{"compound": "V-Co-Pt compound VCo2Pt", "space_group": "P4/mmm, tetragonal", "method": "SevenNet-0 (machine-learned potential)", "compression modulus [GPa]": 236}
{"compound": "lead carbide (Pb3C)", "space_group": "Cmme, orthorhombic", "method": "rev-vdW-DF2", "density of states within about 0.2 eV of the Fermi energy [states/eV per atom]": 0.453}